According to DFT (r2SCAN), Cd2SnSiN4 in Pmn21 has a mean atomic volume of 13.6 Å³/atom.
At the hybrid DFT (HSE06) level, MgTiN₂ in R32, no. 155 shows a calculated energy band gap of 1.48 eV.
At the DFT (r2SCAN) level, FeIr₃ in I4/mmm, no. 139 shows a mean formation energy of a set of vacancies of 2.17 eV.
At the DFT (r2SCAN) level, MgCoNi in Imma, no. 74 shows a K0 of 128 GPa.
According to r2SCAN, initial state alone, orthorhombic strontium metaplumbate (element: O) has an average O 1s binding energy in the initial-state approximation of 526.47 eV and a range of initial-state O 1s binding energies across sites of 0.01 eV.
According to DFT (r2SCAN), Hf5Ga3 in P63/mcm (remark: the magnetic order is undecided) has a net magnetization of 0.09 μ_B/atom.
According to DFT (r2SCAN), the (111) surface of HfCuSiAs in P4/nmm has a surface energy σ of 1.52 J/m².
According to r2SCAN+U, ScCrTeO₆ in P3̄1c, no. 163 has a formation energy from the elements of -2.33 eV/atom.
At the r2SCAN+rVV10 level, a Vac_Se[0] center in K₄Sn₃Se₈ in Ccce, no. 68 shows a change in total supercell magnetisation on introducing a vacancy of 0.00 μ_B.
At the r2SCAN+rVV10 level, Cu₁₆Cd₇Sn₈WTe₁₆S₁₆ in Cm, no. 8 shows a density of 5.70 g/cc, an energy above the lowest-energy combination of other phases of 109 meV per atom and a cohesive energy of the solid of 3.43 eV/atom.
According to DFT (PBEsol), the (103) Nb₁₄S₅ surface in Pnma, no. 62 has a surface energy σ of 1.94 J/m².
At the r2SCAN+rVV10 level, Ba₃SbAs in P2₁/c, no. 14 shows a mean atomic volume of 40.8 Å³/atom.
At the DFT (r2SCAN) level, Al₂TeSe₂ in I4₁md, no. 109 shows a net magnetization of 0.00 μ_B/atom.
At the the study of adsorption in HSE06+D4 (starting from r2SCAN's structures) level, the (100) WMo₇ surface in P4/mmm, no. 123 (remark: on one of two sides that nearly tie) shows an adsorption energy of hydrogen from HSE06 with the D4 dispersion correction of -1.032 eV.
According to DFT (LDA), Zr2CTe in P63/mmc has a K0 of 156 GPa.
At the ensemble Monte Carlo (on r2SCAN's valleys corrected by HSE06) level, cobaltite (cobalt arsenide sulfide) (bands: hse06, direction: fastest, kelvin: 300, field: 100, length: 50) shows an electron vd,max of 0.50 10⁷ cm/s, an E-field to attain 90% of max. electron velocity of 110 kV/cm, an electron vd (100 kV/cm) of 0.44 10⁷ cm/s, an ensemble-averaged electron energy at a field strength of 100 kV/cm of 0.096 eV, an average electron velocity over the first 50 nm at 100 kV/cm of 0.43 10⁷ cm/s and a longitudinal electron mobility (∥ E, Monte Carlo) of 86 cm²/Vs.
At the r2SCAN+rVV10 level, the (010) surface of MgZnS2 in Pmn21 (remark: about 0.4 eV less on a face of like energy) shows a χ (semilocal DFT) of 3.57 eV and an ionization energy (IE) calculated with a semilocal XC functional of 6.84 eV.
At the DFT (r2SCAN) level, the (105) surface of ThCr2Si2-type SrCo2Si2 in I4/mmm (no spin) shows a WF of 2.93 eV.
At the DFT (r2SCAN) level, the (011̄5) CePd₅As surface in R3̄, no. 148 shows a surface energy σ of 1.39 J/m².
At the hybrid DFT (HSE06) level, CuCdAlS₃ in Cm, no. 8 shows a calculated lowest direct bandgap of 1.93 eV.
At the RPBE level, the (112) La₃Mg₇Ga₄ surface in C2/m, no. 12 shows an Ead of Cl using RPBE of -2.381 eV.
According to DFT (LDA), the (010) surface of Ba3O in Cmme has a surface energy σ of 0.27 J/m².
According to DFT (r2SCAN), Sc₈ZrSi₂N₆ in R3̄, no. 148 has a mean atomic volume of 14.5 Å³/atom.
At the the study of a defect (r2SCAN, along one configuration coordinate) level, a Bi_V center in Zn₄V₂O₉ in P2₁, no. 4 shows a full width at half-maximum (FWHM) of the defect-related PL band at 300 K of 0.61 eV and a Huang-Rhys factor of the defect of 20.5.